Compound; System; Functional; Electron affinity [eV]
emplectite (CuBiS2); (100) surface, 15.4 Å thick film; DFT-PBEsol; 4.22